DFT results

formula	case	method	remark	result
O$_{3}$ adsorbed on α-cristobalite SiO$_{2}$(101) with 4.9 Si-CH$_{3}$ per nm²	associative (non-dissociative) adsorption at 0.61 nm⁻²	r²SCAN+rVV10	at best metastable, as a reacted form is lower in r2SCAN+rVV10	minimum nonbonded O(ads)···H(surf) distance 2.54 Å; maximum adsorption-induced O–O bond length change 0.003 Å
Mo(CO)6 on a β-Si3N4(0001) substrate with OH and NH areal densities of 6.0 and 6.0 nm⁻², respectively	molecularly adsorbed at 0.67 per nm²	r²SCAN+rVV10	the surface is metastable, as it has a lower form	minimum nonbonded O(ads)···H(surf) distance 2.43 Å